DFT results

SnGe (P63mc, No. 186) by DFT (r2SCAN) -> energy relative to the I-4m2 structure -231.7 meV/atom